DFT results

r2SCAN+rVV10 with HSE06 band edges gives Pt on Bi's site in BiSbTe3 (P2/m) (an ordered alloy, with the pure elements as reservoirs) (remark: an unsure finite-size correction; not checked against measurements) an E_form (E_F at midgap) of 0.77 eV and a most stable charge state with the Fermi level at midgap of 1 e.

DD-PBE0 on HSE06 geometries gives Sc on Hf's site next to interstitial H in monoclinic HfO2 (P21/c) (charge +1, spin 1/2, about C1 symmetry, nucleus: O with 1 H at 1.84 Å, 2 Hf at 2.05 to 2.18 Å and 1 Sc at 2.11 Å, 2.69 Å from the atom with the most spin) an isotropic ¹⁷O hyperfine constant A_iso of -14.1 MHz, an electron–nuclear dipolar coupling constant T for ¹⁷O (A∥ = A_iso + 2T) of -13.0 MHz, a quadrupolar coupling constant χ of oxygen-17 of -1.23 MHz and an atomic spin population (Voronoi partitioning) of 0.077 electrons.

LAK on r2SCAN geometries predicts that amorphous In-Ga oxide (In:Ga = 3:1) (defect-free) (remark: such values missed their lab check, which had only other elements; a learned potential made the glass) has an ensemble average of the mean ¹¹⁵In C_Q magnitude over 8 quenched structures of 202 MHz, a ¹¹⁵In NMR quadrupolar coupling C_Q (mean absolute value, minimum over 8 melt-quench models) of 190 MHz, a ¹¹⁵In NMR quadrupolar coupling C_Q (mean absolute value, maximum over 8 melt-quench models) of 217 MHz and a 1σ scatter of the mean absolute C_Q = e²qQ/h of ¹¹⁵In over 8 quenched samples of 11 MHz.

r2SCAN ΔSCF on r2SCAN+rVV10 geometries predicts that a P atom (in ClP; bonded to Cl, and to 2 O of the surface) of the adsorbed product of the step O-H* + O-PCl2* → (O)2PCl* + HCl (earlier: PCl3 binds at O-H and loses Cl as HCl) on amorphous SiO2 with 4.1 OH per nm² (coverage 0.69 per nm²) (remark: its lab check passed, but had no case like this; one small patch, and a learned potential made the glass; the surface is metastable, as it has a lower form; the product may have lower forms) has a P 2p3/2 core ionization energy (relative to the vacuum level of the surface with no adsorbate, calibrated using one experimental peak) of 139.30 eV.